Calculated properties

Calculations on a Pb dopant on a Ti site in B11 AgTi (substitution level 1/16) with r²SCAN yield a lattice parameter a of 2.906 Å, a lattice parameter c of 8.215 Å, an average of the 12 shortest interatomic distances from the doping site of 2.930 Å and a volume change per atom of 1.207 %.
With BLYP, we obtain for the (110) surface of MgHfZrZn (P4mm) (8.7 Å film) a density of states within about 0.2 eV of the Fermi energy of 0.916 states/eV per atom.
With r²SCAN, we obtain for a neutral vacant Ni site in CuNiSr2 (R3m, #160) (28 atoms per supercell, pure elements as reference) an E_f of 0.30 eV.
With GGA-PBEsol, we obtain for Ra2AsI (11-20) (R-3m, #166) (d_slab = 9.8 Å) an ionization potential (IP) of 3.01 eV.
Calculations on a (100) film of TaIr2Ga (about 8 Å thick ({110} on the underlying tetragonal axes), with Si for the outermost Ga) with r²SCAN yield an E_vac − EF of 5.01 eV.
Calculations on Cd substituting for Pt in L10 NiPt (P4/mmm) (25% Cd) with MS-B86bl (remark: doubtful) yield a density of states within about 0.4 eV of the Fermi energy of 0.863 states/eV per atom, a spin polarization near the Fermi level of -28.55 %, a net spin magnetic moment per cell of 3.201 Bohr magnetons and a maximum local spin moment of 0.692 Bohr magnetons.
With HSE, we obtain for the (100) surface of MnFeAl2 (I-4m2) (7.2 Å film) a calculated band gap of 0.00 eV.
With GGA-PBEsol, we obtain for the (010) surface of Pt5AgZn6 (Cmmm) (18.0 Å film) a surface energy of 1.79 J m-2.
Calculations on a neutral vacant Si site (site 4 of 5) in PdPt7Ge3Si5 (Pm, #6) (calculated in a cell of 32 atoms) with HSE yield a density of states within about 0.4 eV of the Fermi energy of 0.180 states/eV per atom.
With r2SCAN+rVV10, we obtain for ZnCaSi (11-20) (P63/mmc, #194) (d_slab = 4.2 Å) an electron affinity (EA) of 3.14 eV.
Calculations on InNiLi2 (110) (F-43m, #216) (d_slab = 6.5 Å) with r²SCAN yield an E_vac − EF of 3.67 eV.
Calculations on the (010) surface of Pb4SSe3 (C2/m) (4.3 Å film) with LDA yield an ionization potential (IP) of 4.96 eV.
Calculations on a neutral Ge vacancy (site 2 of 4) in Ge2Si5 (Cm) (42-atom cell, Si-rich) with GGA-PBEsol (remark: doubtful: it relaxed to a cell whose proportions differ from the given one's by over 8%) yield an E_f of 2.76 eV.
With r²SCAN, we obtain for a neutral vacant W site (14-fold site) in MoW2Nb3 (P4mm, #99) (calculated in a cell of 24 atoms) a mean outward NN displacement Δr around the defect of -0.017 Å and a maximum host-atom displacement of 0.038 Å.
Calculations on a neutral W-on-Ta antisite in TaW2Mo4 (I4mm) (35-atom cell, from the pure elements) with PET-OMAD-S (machine-learned potential) yield an E_f of 0.34 eV.
With HISS, we obtain for CuIr3Hf4 (I4/mmm, #139) a density of states within about 0.4 eV of the Fermi energy of 0.373 states/eV per atom.
Calculations on Ta2Co3Au2 (R-3m) with MACE-MPA-0 (machine-learned potential) (remark: without LO-TO splitting) yield a highest-frequency Γ mode without LO–TO splitting of 211 1/cm.
With PET-OMAD-S (machine-learned potential), we obtain for a neutral vacant N site (site 1 of 3) in WNb5C3N3 (P3m1, #156) (48 atoms per supercell, pure elements as reference) an E_f of 3.46 eV.
With TASK, we obtain for a (110) film of Cs2Ga2As2O (about 8 Å thick (on the ordered crystal's own axes), with Tl for the outermost Cs) an ionization potential (IP) of 4.55 eV.
Calculations on In3Ir2 (P-3m1, #164) with GGA-PBEsol yield a bulk elastic modulus of 151 GPa.
Calculations on IrPbCsH6 (P3m1, #156) with AM05 yield a calculated largest energy gap near the Fermi level of 1.982 eV and a calculated E_gap (HOMO-LUMO) of 1.982 eV.
Calculations on a Zn dopant on a Cu site in Cu2GeS2Se (Imm2, #44) (substitution level 1/10) with GGA-PBEsol yield a substitutional energy of -0.19 eV.
With r2SCAN+SOC, we obtain for ZnPd2LaMg (100) (I-4m2, #119) (d_slab = 6.0 Å) a density of states within about 0.2 eV of the Fermi energy of 0.368 states/eV per atom.
With r²SCAN, we obtain for a neutral vacant Hf site (site 2 of 2) in Pd12Hf3Ca (P4/mmm, #123) (32 atoms per supercell, pure elements as reference) an E_f of 5.22 eV.